Compound, Space group, Case, expt., Functional, Remark, Result
CdBe7S5Se3, P3m1, +0.5% biaxial strain in the (0001) plane, -, r²SCAN, -, strain perpendicular to the (0001) plane -0.196 %
Ca4La2AlInO2, I4/mmm, -, -, MACE-MPA-0 (machine-learned potential), -, Debye temperature derived from elastic moduli 341.7 K
LaRuAsO, P4/nmm, -, -, r²SCAN, -, density of states within about 0.2 eV of the Fermi energy 0.252 states/eV per atom
ZnGa2GeN4, I-42m, +1.5% biaxial strain in the (001) plane, -, PET-MAD-S 1.6+D3(BJ) (machine-learned potential), -, strain energy per atom 3.788 meV/atom; half-trace of the in-plane stress tensor (compression negative) 3.546 GPa
Y2N, R-3m, -, -, HSE06, without LO-TO splitting, maximum zone-center phonon frequency (no LO-TO splitting) 387 cm-1
Ta3TiW4, No. 65, -, -, PET-MAD-S 1.6 (machine-learned potential), -, formation energy per atom -0.1 eV/atom
Ni7Au, No. 225, -, -, r²SCAN, doubtful, density of states within about 0.2 eV of the Fermi energy 1.158 states/eV per atom
15R-SiC, R3m, -, "SiC (3C, F-43m): smallest direct gap = 6.0 eV (298 K)", r²SCAN+D3(BJ), -, computed lowest direct band-gap energy E_dir 3.684 eV